We ran r2SCAN+rVV10 on Zr2NbIn in P4/mmm and found that its energy of formation is -0.2 eV per atom. When CeRuGeSi in Cmcm is calculated with r²SCAN, the energy of formation is -0.9 eV per atom. We ran r²SCAN on NaBeBN2 in Ima2 and found that its energy of formation is -1.0 eV per atom. We ran r2SCAN+rVV10 on RbMgCl3 in Pm-3m and found that its energy of formation is -2.3 eV per atom. When KTaP2O6(P2O7) in P2_12_12_1 is calculated with r²SCAN, the energy of formation is -2.5 eV per atom. When CsSnAs3O6 in R3 is calculated with r²SCAN, the energy of formation is -1.4 eV per atom. When ice XI (water) is calculated with rev-vdW-DF2, the energy of formation is -1.0 eV per atom. In the lab, H2O (ice, P63/mmc) shows a formation enthalpy of -70.4 kcal/mol (273 K, at 0 C, from gaseous H2 and O2). We ran LDA on Sr2Ni5Ge3 in R-3m and found that its energy of formation is -0.5 eV per atom.